DFT results

Within MACE-MPA-0 (machine-learned potential), trigonal Co$_2$Cu in P$\bar{3}$m1 is found to have an energy of formation of 0.1 eV per atom.
Within HSE06+D3(BJ), trigonal P$_2$Te in P$\bar{3}$m1 (under 1 GPa pressure) is found to have a calculated band gap of 0.0 eV.
CsUF6 in R-3 was studied in HISS, where its shear modulus (Hill average) equals 5.21 GPa, its Young's modulus (Hill average) equals 12.82 GPa, its elastic constant C11 equals 21.25 GPa, its elastic constant C12 equals 5.10 GPa, its elastic constant C13 equals 1.81 GPa and its elastic constant C33 equals 13.90 GPa.
BaAlInPo4 in P4222 was studied in r2SCAN, where its mean electron mass equals 0.25 electron masses.
Within HSE03, trigonal Lu$_2$MgS$_3$ in P$\bar{3}$m1 is found to have a volume of 19 Å³ per atom.
HfTiIr4Zn2 in P4/mmm (P4/mmm order with 33% unlike pairs) was studied in PBEsol, where its density of states within about 0.4 eV of the Fermi level equals 0.340 states/eV per atom and its energy relative to the P4/mmm order with 100% unlike pairs equals 37.08 meV/atom.
orthorhombic GaMnNiRh in Pmmm was studied in r2SCAN, where its net moment equals 1.2 μB per atom.
CTe2 in P42/mnm (at 0.5 GPa) was studied in HSE06+D3 (remark: doubtful), where its hole mass (harmonic mean over directions) equals 0.709 m_e.
Within MACE-MPA-0 (machine-learned potential), cubic CSe$_2$ in Pa$\bar{3}$ (remark: doubtful: it includes the strain energy of another functional's geometry) is found to have an energy of formation of 1.5 eV per atom.
Within BEEF-vdW, LaZr2Ru2 in I4/mmm (remark: doubtful) is found to have a density of states within about 0.2 eV of the Fermi level of 0.897 states/eV per atom.
Within LDA, triclinic C$_4$H$_4$Br$_2$ in P$\bar{1}$ is found to have a mean electron mass of 1.60 electron masses.
Within PBEsol, hexagonal S$_2$Se$_2$VW in P$\bar{6}$m2 is found to have a calculated band gap of 0.0 eV.
triclinic C$_9$H$_{11}$NO$_3$ in P1 (under 1 GPa pressure) was studied in r2SCAN+D3(BJ) (remark: without LO-TO splitting), where its top optical phonon equals 3376 cm⁻¹.
orthorhombic BeSeTeZn in Pmm2 was studied in PBEsol, where its lowest optical phonon at the zone centre (negative if imaginary) equals 80.74 cm⁻¹, its mean electronic relative permittivity equals 7.585 and its long-wavelength refractive index (mean over directions) equals 2.754.
An ultrathin sheet of CdGe$_5$O$_6$ was studied in HSE06 (remark: doubtful), where its ionization potential equals 5.4 eV.
monoclinic B$_2$BaNa$_2$O$_6$Sr in Cm (ε$_{biax}$ = -2% in the (100) plane) was studied in r2SCAN, where its energy relative to the unstrained cell equals 5.379 meV/atom and its mean in-plane stress, positive in tension equals -3.302 GPa.